Computed values

A (001) film of CdO (about 7 Å thick, with Cu for the outermost Cd) was studied in DFT-PBE, where its computed band gap equals 0.0 eV.
A two-dimensional crystal of Ge₂BiSb₃Te₈ (space group Pm) (1L nanosheet) was studied in HSE06@PBE, where its computed band gap equals 0.7 eV.
Within DFT (LDA), HfZr₂Se₆ (space group R-3) is found to have a computed band gap of 0.0 eV.
GaSb was studied in PBE0@PBE, where its computed band gap equals 1.6 eV. In experiments on it, the band gap is 0.75 eV (zincblende, 300 K, direct).
The (11-20) surface of MgCdSTe (space group R3m) (4.3 Å film) was studied in DFT-PBEsol, where its computed band gap equals 2.5 eV.
In₄P₂AsSb(010) surface (space group Cm) (6.6 Å thick layer) was studied in DFT-PBE, where its computed band gap equals 0.6 eV.
Within DFT-HSE06, InScNP (space group R3m) is found to have a computed band gap of 0.9 eV.
Within DFT-PBE, CaPbTi₂O₅S (space group Amm2) is found to have a computed band gap of 1.8 eV.
The (110) surface of HfSiO4 (space group I41/amd) (7.0 Å film) was studied in HSE06@PBE, where its computed band gap equals 6.1 eV. In experiments on bulk HfSiO4 (amorphous), the band gap is 6.0 eV.
PtAu(11-20) surface (space group P-6m2) (5.6 Å thick layer) was studied in DFT-PBEsol, where its computed band gap equals 0.0 eV. Experiment gives bulk Au0.5Pt0.5 (alloy) a band gap of 0 eV (metallic, no gap).
GeSiN₂O (space group Cc) was studied in DFT-HSE06, where its computed band gap equals 5.3 eV.
Ga₃AlP₂As₂(11-20) surface (space group R3m) (9.8 Å thick layer) was studied in HSE06+D3(BJ), where its computed band gap equals 1.5 eV.